formula	space group	case	theory	result	experimental value
Ge2Si	P3m1	-	PBEsol	lattice constant a 3.961 Å; lattice constant c 19.37 Å	-
roquesite (copper indium sulfide)	-	-	r2SCAN	lattice constant a 5.520 Å; lattice constant c 11.13 Å; density 4.748 g/cm³; mean distance to the nearest neighbour 2.356 Å; shortest distance between two atoms 2.311 Å	a = 5.523, c = 11.12 Å, density 4.75 g/cm³ (chalcopyrite)
Nb6AlIn	Pm-3	Ta substituting for Nb, 8.33% Ta	PBE	lattice constant a 5.258 Å; mean distance from the doped site to its 14 nearest neighbours 3.050 Å; change in volume per atom 0.031 %	-
Al2GaIn2P5	Pm	-	PBE	lattice constant a 6.959 Å; lattice constant b 4.017 Å; lattice constant c 16.58 Å	-